At the HSE level, Sc$_{3}$BiTe$_{2}$(001) [Immm] (thickness t = 12.4 Å) shows a density of states within about 0.2 eV of the Fermi level of 0.648 states/eV per atom.
At the HSE level, Nb substituting for Si in β-cristobalite SiO2 [I-42d] (1 in 16) shows a lattice constant a of 5.056 Å, a lattice constant c of 7.444 Å, a mean distance from the doped site to its 4 nearest neighbours of 1.907 Å and a change in volume per atom of 3.185 %.
At the r²SCAN level, the (110) surface of SnTe3 [P4/nmm] (9.3 Å film) (remark: doubtful) shows a work function of 4.5 eV.
According to r²SCAN, VIr$_{2}$Co [P4/mmm] has a lattice constant a of 3.764 Å and a lattice constant c of 3.612 Å.
At the r²SCAN+SOC level, the (010) surface of YWN3 [Pmc21] (5.9 Å film) (remark: doubtful: it includes the strain energy of another functional's geometry) shows a surface energy of 0.9 J/m2.
According to r²SCAN+D3(BJ)-ATM, a Pt-for-Ta substitution (Pt$_\text{Ta}$) in wolframite indium tantalate [P2/c] (doped with 12.5% platinum) has a net spin moment of the cell of 1 μB and a largest spin moment on one atom of 0.327 μB.
At the GGA-PBEsol level, Ag$_{2}$HgGeS$_{2}$Te$_{2}$(110) [Fmm2] (thickness t = 12.0 Å) shows an electron affinity of 4.3 eV.
According to PET-MAD-S 1.6 (machine-learned potential), an I-for-Te substitution (I$_\text{Te}$) in Nb$_{5}$Te [C2/m] (1 out of 4) has a substitution energy of 2.0 eV.
According to SevenNet-0 (machine-learned potential), Mg$_{3}$ZnSi$_{4}$N$_{8}$ [P1] has an energy of formation of -1.1 eV/atom.
According to r²SCAN+D3(BJ), the (110) surface of Mg3ZnAl [C2/m] (8.4 Å film) has a work function of 3.6 eV.
At the HSE level, a Br-for-O substitution (Br$_\text{O}$) (2-fold site) in zinc molybdate [P2/c] (1 out of 16) (remark: doubtful: two programs disagree under PBEsol) shows a largest spin moment on one atom of 0.488 μB.
According to r²SCAN+rVV10, a neutral Sr vacancy (site 1 of 2) in Sr3Fe2SnO9 [P-3] (45-atom cell, from the pure elements) has a defect formation energy of 9.2 eV.